Computed values

| compound | space group | case | functional | result |
|---|---|---|---|---|
| YInSe2 | R-3m | - | SevenNet-l3i5 (machine-learned potential) | elastic constant C44 6.48 GPa; Poisson's ratio (Hill average) 0.338; longitudinal speed of sound in a polycrystal 2.928 km/s; transverse speed of sound in a polycrystal 1.450 km/s; elastic Debye temperature 156.3 K |
| orthorhombic TiV$_2$O$_5$ | Cmcm | at the lattice parameters of Al$_2$TiO$_5$ | hybrid DFT (HSE06) | net moment 0.50 μB/atom |
| hexagonal LuNaO$_2$ | P6$_3$/mmc | uniaxial [1$\bar{1}$00] strain of +1% | DFT (PBEsol) | static permittivity 15.3 |
| tetragonal MgNaKTe$_2$ | I$\bar{4}$m2 | - | DFT (LDA) | energy of formation -0.91 eV/atom |